Calculated properties

HSE06 on r²SCAN geometries run on a-InGaO (In:Ga = 1:1), O atom (bonded to 2 In and 1 Ga; 3.80 Å from the defect) at an O vacancy (charge 0; the missing O was bonded to 2 In and 2 Ga; nearest metals In at 2.0 Å, Ga at 2.0 Å, Ga at 2.4 Å, In at 2.9 Å and In at 3.4 Å) (remark: such values missed their lab check; a learned potential made the glass) finished: oxygen-17 quadrupolar coupling C_Q = 5.93 MHz
ωB97M-V/SMD//B3LYP-D4 with 12 explicit outer waters run on reaction [Al(H2O)6]³⁺ + C2H4NO2⁻ ⇌ [Al(C2H4NO2)(H2O)4]²⁺ + 2 H2O in aqueous solution, ligand, in any protonation state: glycinate (remark: this method missed its lab check; the method's mean absolute error on like measurements is 2.5 log units) finished: log K for binding at 25 °C = 8.1, ΔG° of reaction at 25 °C = -46.2 kJ/mol
transition-state theory on HSE06-D3(BJ)//r²SCAN+rVV10 run on amorphous SiO2 with a surface concentration of 1.4 free –OH sites/nm², etch step (*O)SiF3 + HCl(g) → *OH + SiClF3(g) (HCl breaking the last Si-O back bond; once the site has reacted with 2 HF), at the Si atom initially coordinated to three F at 1.56, 1.57 and 1.58 Å and one O at 1.59 Å, breaking the 1.59 Å bond, 1.45 nm² supercell (remark: r2SCAN+rVV10 missed its lab check on barriers; one patch of a glass that a learned potential made; one site of one small amorphous model; the surface is metastable, as it has a lower form) finished: log₁₀ of the barrier-crossing rate (s⁻¹ per free site) from the gas phase at 25 °C and 1 Torr = -14.7, log₁₀ of the barrier-crossing rate (s⁻¹ per free site) from the gas phase at 250 °C and 1 Torr = -7.6, log₁₀ of the barrier-crossing rate (s⁻¹ per free site) from the gas phase at 600 °C and 1 Torr = -3.7, log10 of the rate constant in s⁻¹ for reaction from the adsorbed state at 25 °C = -10.7, log10 of the rate constant in s⁻¹ for reaction from the adsorbed state at 250 °C = -1.1, log10 of the rate constant in s⁻¹ for reaction from the adsorbed state at 600 °C = 4.0
LC-ωPBE-D3(BJ)/SMD//B3LYP-D4 run on Si–N bond cleavage in the silicon nitride cluster model Si(NH2)2(OH)-N(SiH3)2 by HF with HCl in aqueous solution, associative mechanism, 3 additional explicit waters, preformed etchant complex at 1 mol/L (remark: this method missed its lab check) finished: Gibbs energy change ΔG for forming the prereaction complex from the separated reactants at 25 °C = -25.2 kJ/mol, relative Gibbs energy of TS1 (Si-F bond forming and H transfer, 25 °C, separated reactants taken as zero) = -6.7 kJ/mol, G_rel of the 1st intermediate (adduct, T = 25 °C, referenced to separated reactants) = -39.2 kJ/mol, relative free energy at 25 °C of the adduct formed as the second intermediate, with the sum of the isolated reactants set to zero = -96.6 kJ/mol, Gibbs energy ΔG of transition state 3 (silicon–oxygen bond formation) at 25 °C with respect to the reactants at infinite separation = -83.3 kJ/mol, Gibbs free energy of the third intermediate (adduct) relative to the separated reactants at 25 °C = -103.8 kJ/mol
optB88-vdW//rev-vdW-DF2 run on reaction Ni(dmap)* → Ni* + dmap* on Al/Ni-terminated NiAl(110) precovered with 5.3 Al(CH3) per nm², 0.94 nm² cell, dmap: 1-dimethylamino-2-propoxide (remark: this method puts whole depositions too far uphill; an adsorbed state may be short-lived) finished: surface reaction energy ΔE, each adsorbate in its own cell = -0.52 eV
r²SCAN+rVV10 run on (-111)-oriented monoclinic HfO2 after surface hydroxylation (2.3 × 10¹⁴ terminal and 2.3 × 10¹⁴ bridging OH groups/cm²), surface O atom (bonded to H and Hf, and to Ta of the adsorbate; donating an H bond to O; 0.3 Å above the adsorbate-free surface's top heavy atom) beside intact adsorbed TaF5, at a coverage of 0.76/nm² (remark: partly dissociated, with a bond stretched by over 18%; a bond of the surface opens) finished: r(O-H) = 0.99 Å, r(O-Hf) = 2.21 Å, bond length between surface O and adsorbate Ta = 2.01 Å, donated H-bond length (H···O) = 1.77 Å
LAK with a full core hole on r²SCAN geometries run on a-InGaO (In:Ga = 1:2), O atom (neighbours Ga at 1.80 Å (which has 4 O), In at 2.02 Å (6 O), In at 2.22 Å (7 O)), pristine, quenched model 7, 1 eV broadening, energies calibrated against the measured ZnO peak (remark: not checked against measurements; a learned potential made the glass) finished: O K-edge absorption intensity at the top of peak 1 of 3 (as a cross section) = 0.89 Mb, maximum cross-section σ_max of O K-edge absorption peak 2 of 3 = 0.75 Mb, O K-edge absorption cross section at the 3rd of 3 peaks = 0.63 Mb
harmonic transition-state theory on r²SCAN+rVV10//rev-vdW-DF2 run on the reaction Al(C2H5)2Br* → Al(C2H5)Br* + C2H5* on Al-terminated D023-ZrAl3(110) (remark: the same calculation in rev-vdW-DF2 missed its lab check on barriers; no saddle, as the path falls straight to the products) finished: log10 k_fwd (s⁻¹) at 200 °C = 11.7, log10 k_fwd (s⁻¹) at 300 °C = 11.8, log10 k_fwd (s⁻¹) at 400 °C = 11.9, log10(k_rev/s⁻¹) at 300 °C, per site at unit coverages = 10.8, log10 of the fraction of gas-phase collisions with the surface that lead to reaction at 300 °C = 0.0